S-doped AlN (P63mc, 6.25% of N sites substituted, 3.0×10²¹ cm⁻³), neutral dopants on a regular lattice, r2SCAN cell of the dopant-free crystal, SOC off by HSE06 on r²SCAN geometries (remark: not checked against measurements) => S character of the CBM 1.7 %, conduction band edge spin splitting (minority minus majority) -0.777 eV